Computed values

Calculations on orthorhombic MgGeN2 (Pna21) with DFT (r2SCAN) yield a static dielectric constant of 8.7.